DFT results

crystal, space group, case, theory, remark, emission width at 0 K (hole capture at charge -3) [eV]
monoclinic HfO2, P21/c, "Re on Hf's site, net spin 3 μB at charge -2 and 2 μB at charge -3, in a metastable form at charge -3", HSE, one charge is never the lowest (negative U); the spin is unsure; the host also self-traps holes; such values missed their lab check, 0.47